Computed values

formula; space group; system; method; result
MoAl4; Cm; Pt substituting for Mo (10-fold site), 1 in 6; HSE06; DOS within ~0.4 eV of E_F 0.219 states/eV per atom
LaSrSi3; #63; (001)-oriented surface, slab thickness = 14.1 Å; r2SCAN; γ_surf 0.6 J/m2